Within r2SCAN with HSE06 band edges, phosphorus replacing nitrogen in orthorhombic Ca₃VN₃ in No. 63 (site 8g at 0.19 0.62 0.25) is found to have a unpaired electrons (charge +1) of 1, a unpaired electrons (charge 0) of 0.00 and a unpaired electrons (charge -1) of 1.

Within r2SCAN+rVV10 with HSE06 band edges, nitrogen replacing selenium in monoclinic BaSe₂ in No. 15 is found to have a unpaired electrons (charge +1) of 2, a unpaired electrons (charge 0) of 1 and a unpaired electrons (charge -1) of 0.00.

Silicon replacing boron in hexagonal Ba₃(BO₃)As in No. 194 was studied in r2SCAN with HSE06 band edges, where its unpaired electrons (charge +1) equals 0.00, its unpaired electrons (charge 0) equals 1 and its unpaired electrons (charge -1) equals 0.00.

Within r2SCAN with HSE06 band edges, interstitial Hf in β-HfMo2O8 in C2/c is found to have a unpaired electrons (charge +4) of 0.00, a unpaired electrons (charge +3) of 1, a unpaired electrons (charge +2) of 2, a unpaired electrons (charge +1) of 3, a unpaired electrons (charge 0) of 2 and a unpaired electrons (charge -1) of 5.